Compound	Space group	Functional	Bulk modulus B0 [GPa]
SnHgSeTe	P4/mmm, no. 123	PET-OMAD-S (machine-learned potential)	53
In5P3As2	R3m	PET-OMat-S (machine-learned potential)	53
SrPbTi2O6	Fm-3m, no. 225	PBEsol	189
TaNb2CN2	P-6m2, no. 187	MACE-MPA-0 (machine-learned potential)	327